oxygen vacancy (V_O) in low-density amorphous InGaZnO4 (ρ = 5.53 g/cm³), independent structural model 7 with 168 atoms by DD-PBE0 + transition-state theory with r²SCAN prefactors (remark: a learned potential made the glass; not checked against measurements) => log10 D_eff [cm²/s] (T = 100 °C, EF = CBM, trapping at q = 0) -35.0, log10 D_eff [cm²/s] (T = 200 °C, EF = CBM, trapping at q = 0) -27.6, log10 D_eff [cm²/s] (T = 300 °C, EF = CBM, trapping at q = 0) -22.8, log10 D_eff [cm²/s] (T = 400 °C, EF = CBM, trapping at q = 0) -19.3